Simulation summary

When Ta_W (site 4 of 4) in ordered WS1.75Te0.25 (space group No. 156) (site fraction 1/12) is calculated with PBEsol (remark: doubtful), the total magnetic moment per cell is 0.090 μ_B and the largest local magnetic moment (spin contribution) is 0.023 μ_B.

When Sb_V (next to 6 N) in VRuCN (space group No. 156) (site fraction 1/8) is calculated with r2SCAN, the substitution energy is 7.4 eV.

We ran PBE+D3(BJ) on neutral W_Nb in niobium tungsten sulfide NbWS4 (space group No. 187) (24-atom cell, chemical potentials of the pure elements) and found that its energy of formation is 0.5 eV.

When the Mo-Ni compound MoNi (space group No. 123) is calculated with PBEsol, the heat of formation is 0.0 eV/atom.

We ran PBE on the (111) face of antifluorite dilithium telluride (space group No. 225) (slab thickness = 11.3 Å) and found that its specific surface energy is 0.2 J m-2.

When In5GaAl2P6As2 (space group Cm) is calculated with SevenNet-l3i5 (machine-learned potential), the bulk modulus K is 59 GPa.

We ran PBE on a (111) film of LuH2 (about 14 Å thick, with I for the outermost H) and found that its out-of-plane distance between the outermost atoms is 15.72 Å and its distance from a substituted site to the nearest host atom in the film is 2.976 Å.

We ran PBE+D3(BJ) on neutral V_Te in Mo3TaS6Te2 (space group No. 187) (supercell of 36 atoms) and found that its density of states within about 0.4 eV of the Fermi energy is 0.253 states/eV per atom.

We ran LDA on the (11-20) face of ZnCoOS (space group No. 156) (slab thickness = 5.2 Å) and found that its electron work function is 5.0 eV.

When the (110) face of rubidium auride (space group No. 221) (slab thickness = 17.8 Å) is calculated with HSE06@PBE, the E_vac − E_VBM is 3.7 eV.

We ran PBEsol on neutral Ga_i in indium gallium aluminum phosphide In3Ga2AlP6 (space group No. 156) (supercell of 36 atoms) and found that its calculated HOMO-LUMO gap is 0.000 eV.

We ran HSE03 on Sb_Co in CCoTS (space group No. 121) (site fraction 1/4) (remark: doubtful: the moment doesn't fit the electron count, so bands are partly filled on this k-mesh) and found that its calculated width of the largest electronic gap close to EF is 0.460 eV, its calculated HOMO-LUMO gap is 0.000 eV, its total magnetic moment per cell is 2.746 μ_B and its largest local magnetic moment (spin contribution) is 2.461 μ_B.

When SnSSe (space group P-3m1) is calculated with PBE0@PBE, the calculated lowest direct band-gap energy E_dir is 2.526 eV.

When ordered PdSi0.75Ge0.25 (space group No. 6) is calculated with r2SCAN (remark: doubtful: it includes the strain energy of another functional's geometry), the energy of mixing ΔE_mix (reference states: PdGe and PdSi, both in space group Pnma) is 5.147 meV/atom.

We ran PBE on S_N in silver strontium nitride AgSrN (space group No. 131) (site fraction 1/8) and found that its unit cell dimension a is 4.171 Å, its unit-cell parameter c is 7.306 Å, its mean dopant-site bond length (CN = 2) is 2.307 Å and its relative change in volume per atom is 4.862 %.

We ran PBE+D3(BJ) on Sb_Se (site 4 of 7) in GaIn7TeSe7 (space group No. 156) (site fraction 1/28) and found that its substitution energy is 1.9 eV.

When Sn4AsP3 (space group Pm-3m) is calculated with PBE+D3(BJ), the density of states within about 0.4 eV of the Fermi energy is 0.338 states/eV per atom, the energy of mixing ΔE_mix (reference states: SnP and SnAs, both in space group Fm-3m) is 12.12 meV/atom, the G_Hill is 42.75 GPa, the Hill Young's modulus EH is 108.2 GPa, the highest zone-center phonon frequency of the computed cell is 225.3 cm⁻¹ and the ν_VRH is 0.266.

We ran PET-OMAD-S (machine-learned potential) on Ag4AuCuSn6 (space group R-3) (remark: doubtful: the cell and its end members may not have kept one structure) and found that its energy of mixing ΔE_mix (reference states: Au5CuSn6 and Ag5CuSn6, both in space group R-3) is 1.334 meV/atom.

We ran PBE on hcp Cu (space group P63/mmc) and found that its density of states within about 0.2 eV of the Fermi energy is 0.321 states/eV per atom.

We ran r2SCAN on Al4PAs2Sb (space group No. 111) and found that its vt (polycrystal) is 3.445 km s⁻¹ and its θD from the mean sound velocity is 396.1 K.

We ran PBE on the (11-20) face of ordered SnS0.5Te0.5 (space group No. 166) (slab thickness = 8.5 Å) and found that its specific surface energy is 0.1 J m-2.

When a free-standing 2D crystal of WSeTe (space group No. 186) (2-layer) is calculated with rev-vdW-DF2, the mh* (harmonic average over directions) is 0.581 m_e.

We ran PBEsol on CuAl2O4 (space group Fd-3m) (remark: doubtful: the average over energy may be far from the value at the Fermi level itself, and can even change the other way) and found that its density of states within about 0.4 eV of the Fermi energy is 0.449 states/eV per atom and its spin polarization around the Fermi energy is -76.35 %.

We ran revPBE+SOC on TaMo2WCN3 (space group P3m1) (remark: doubtful: it includes the strain energy of another functional's geometry) and found that its energy of mixing ΔE_mix (reference states: TaMo3CN3 and TaW3CN3, both in space group P3m1) is -11.75 meV/atom.